DFT results

formula; space group; theory; ΔHf [eV atom⁻¹]; lab value
tetragonal Fe4PrB4; #86; r²SCAN; -0.3; -
monoclinic Al4Ag3; #12; r²SCAN; 0.0; -
orthorhombic InAsSe; #62; HSE06; -0.4; -
tetragonal GaCd2LiS4; #121; r²SCAN; -1.0; -
monoclinic Ag2NiBa6; #14; r2SCAN+rVV10; -0.1; -
rhombohedral Al2CaSe2S2; #166; r2SCAN+rVV10; -1.5; -
hexagonal Al3ErSrSiO3N4; #186; r2SCANh; -2.4; -
monoclinic CrCaF5; #15; r2SCAN+U; -3.6; -
ordered inverse spinel TiMg2O4; -; r2SCANh; -3.2; TiMg2O4 (Fd-3m): formation enthalpy = -2164 kJ/mol (298 K)
monoclinic Zr4C2O; #12; r²SCAN; -1.4; -
monoclinic Ti5Ni3Li4O16; #8; r2SCAN+U; -2.5; -
tetragonal Mg2GeSiP4; #82; r²SCAN; -0.5; -
hexagonal VCs3F8; #186; r2SCAN+U; -3.0; -
tetragonal Al8Mn4Ce; #139; r²SCAN; -0.3; -
CoS2; Pa-3; r²SCAN; -0.5; formation enthalpy = -150.9 kJ/mol (cattierite, 298 K)
hexagonal GaNi3La2; #194; PBEsol; -0.4; -
cubic Ga3Co4Ge; #229; r²SCAN; -0.1; -
orthorhombic CaB2O4; #60; r2SCANh; -2.9; formation enthalpy = -2031 kJ/mol, or -3.0071 eV/atom (298 K)
monoclinic Nb3LiO8; #14; r²SCAN; -2.9; -
tetragonal Pd6MnTa; #123; r²SCAN; -0.4; -
calcite-type TiBO3; -; r²SCAN; -2.9; -
Mg6MnO8; Fm-3m; r²SCAN; -2.8; -
monoclinic Zr8C3N2; #12; r²SCAN; -1.1; -
SrCuMg14O16; Pmmm; r2SCAN+U; -2.8; -
tetragonal OsMgSr2O6; #87; HSE06; -2.2; -
orthorhombic Ba2NaO; #67; r2SCAN+rVV10; -1.4; -
Sc5Cu2In4; Pbam; r²SCAN; -0.5; -
antiperovskite AlLu3C; -; r²SCAN; -0.6; -
V2O3F; Cmcm; r2SCAN+U; -2.7; -
orthorhombic PdBaGe2; #59; r²SCAN; -0.7; -
rhombohedral Pb3Ba; #166; r²SCAN; -0.5; formation enthalpy = -176 kJ/mol
wurtzite-derived Zn2PN3; -; r2SCAN+rVV10; -0.6; -